Task: estimate the r2SCAN+rVV10 result for Ca3Co2O5Br2 (#139).
Answer: formation energy -2.18 eV/atom